DFT results

[r2SCAN+rVV10] freestanding (111)-oriented ZrO2 thin film 6 cation layers thick, cut from the ferroelectric orthorhombic Pca2_1 phase, polar axis c, 1×2 cell, with 2 × (OH⁻ added on the positive face and H⁺ added on the negative face), doped with 1 Si for Zr per 92 Å² cell, dopants in the outermost cation layer at the polarization's positive face (remark: not checked against measurements; includes a lasting rearrangement of the host; sensitive to the arrangement of H): change in vacuum-level offset upon doping (positive-polarization face minus negative-polarization face) = -0.19 eV
[LDA on r2SCAN+rVV10 geometries] m-HfO2 (-111) slab in vacuum (P21/c, 6 cation layers), with 2 H2O taken up on each face, doped with 2 Gd for Hf and 1 O vacancy per 44 Å² cell, dopants in the outermost cation layer (remark: not checked against measurements; sensitive to the arrangement of H): doping-induced change in the vacuum level difference (dopant-side surface minus opposite surface) = -1.44 eV
[r2SCAN on r2SCAN+rVV10 geometries] m-Hf0.5Zr0.5O2 (-111) slab in vacuum (P21/c, 6 cation layers), Hf and Zr in alternate planes, with 2 H2O taken up on each face, doped with 2 La for Hf and 1 O vacancy per 44 Å² cell, dopants in the outermost cation layer at the face with the higher vacuum level before doping (remark: not checked against measurements; includes a lasting rearrangement of the host; sensitive to the arrangement of H): doping-induced shift in the vacuum-level offset (high-E_vac side minus low-E_vac side, as assigned before doping) = -0.37 eV
[LDA on r2SCAN+rVV10 geometries] a free-standing (001) film of 6 cation layers cut from monoclinic (P21/c) Hf0.5Zr0.5O2, Hf and Zr in alternate planes, 2×1 cell, bare, doped with 2 Ga for Hf and 1 O vacancy per 53 Å² cell, dopants in the middle layers (remark: not checked against measurements; the doped film is only metastable; its sign can depend on which middle layer the dopants took): doping-induced shift in the vacuum-level offset (high-E_vac side minus low-E_vac side, as assigned before doping) = -0.22 eV
[PBEsol on r2SCAN+rVV10 geometries] t-Hf0.5Zr0.5O2 (101) slab in vacuum (P42/nmc, 6 cation layers), indexed on a 3.6 × 3.6 × 5.2 Å cell, Hf and Zr in alternate planes, with 2 H2O taken up on each face, doped with 1 Ti for Hf per 45 Å² cell, dopants in the second cation layer at the face with the higher vacuum level before doping (remark: not checked against measurements; sensitive to the arrangement of H): doping-induced shift in the vacuum-level offset (high-E_vac side minus low-E_vac side, as assigned before doping) = -0.02 eV
[r2SCAN on r2SCAN+rVV10 geometries] t-HfO2 (101) slab in vacuum (P42/nmc, 6 cation layers), indexed on a 3.6 × 3.6 × 5.2 Å cell, with 2 H2O taken up on each face, doped with 1 Al for Hf and 1 interstitial H per 45 Å² cell, dopants in the second cation layer at the face with the lower vacuum level before doping (remark: not checked against measurements; the doped film is only metastable; sensitive to the arrangement of H): doping-induced shift in the vacuum-level offset (high-E_vac side minus low-E_vac side, as assigned before doping) = -0.16 eV
[r2SCAN+rVV10] a free-standing (001) film of 6 cation layers cut from polar orthorhombic (Pca21) ZrO2, polar axis c, 1×2 cell, with 2 × (OH⁻ added on the positive face and H⁺ added on the negative face), doped with 1 Hf for Zr per 53 Å² cell, dopants in the middle layers (remark: not checked against measurements; sensitive to the arrangement of H; its sign can depend on which middle layer the dopants took): change in vacuum-level offset upon doping (positive-polarization face minus negative-polarization face) = 0.01 eV
[PBEsol on r2SCAN+rVV10 geometries] freestanding (111)-oriented ZrO2 thin film 6 cation layers thick, cut from the ferroelectric orthorhombic Pca2_1 phase, polar axis c, with 1 × (OH⁻ added on the positive face and H⁺ added on the negative face), doped with 2 N for O and 1 O vacancy per 46 Å² cell, dopants in the outermost cation layer at the polarization's negative face (remark: not checked against measurements; includes a lasting rearrangement of the host; sensitive to the arrangement of H): change in vacuum-level offset upon doping (positive-polarization face minus negative-polarization face) = -0.21 eV
[r2SCAN on r2SCAN+rVV10 geometries] m-HfO2 (-111) slab in vacuum (P21/c, 6 cation layers), bare, doped with 2 N for O and 1 O vacancy per 44 Å² cell, dopants in the second cation layer (remark: not checked against measurements; includes a move of the O vacancy to the surface): doping-induced change in the vacuum level difference (dopant-side surface minus opposite surface) = -0.55 eV
[r2SCAN on r2SCAN+rVV10 geometries] free-standing wurtzite (P6_3mc) ZnO(0001) slab with 7 cation layers, 2×2 cell, with 2 × (OH⁻ added on the positive face and H⁺ added on the negative face), doped with 1 Ga for Zn and 1 N for O per 36 Å² cell, dopants in the middle layers (remark: not checked against measurements; sensitive to the arrangement of H; its sign can depend on which middle layer the dopants took): change in vacuum-level offset upon doping (positive-polarization face minus negative-polarization face) = -0.23 eV
[PBEsol on r2SCAN+rVV10 geometries] a free-standing (0001) film of 7 cation layers cut from wurtzite (P63mc) AlN, 2×2 cell, with 3 × (OH⁻ added on the positive face and H⁺ added on the negative face), doped with 1 Ga for Al per 33 Å² cell, dopants in the outermost cation layer at the polarization's positive face (remark: not checked against measurements; sensitive to the arrangement of H): change in vacuum-level offset upon doping (positive-polarization face minus negative-polarization face) = 0.02 eV
[r2SCAN on r2SCAN+rVV10 geometries] free-standing wurtzite (P6_3mc) ZnO(0001) slab with 7 cation layers, 2×2 cell, with 2 × (OH⁻ added on the positive face and H⁺ added on the negative face), doped with 1 In for Zn and 1 N for O per 36 Å² cell, dopants in the outermost cation layer at the polarization's positive face (remark: not checked against measurements; sensitive to the arrangement of H): change in vacuum-level offset upon doping (positive-polarization face minus negative-polarization face) = 1.37 eV
[r2SCAN on r2SCAN+rVV10 geometries] freestanding (111)-oriented ZrO2 thin film 6 cation layers thick, cut from the ferroelectric orthorhombic Pca2_1 phase, polar axis c, with 1 × (OH⁻ added on the positive face and H⁺ added on the negative face), doped with 2 Y for Zr and 1 O vacancy per 46 Å² cell, dopants in the middle layers (remark: not checked against measurements; sensitive to the arrangement of H; its sign can depend on which middle layer the dopants took): change in vacuum-level offset upon doping (positive-polarization face minus negative-polarization face) = 0.59 eV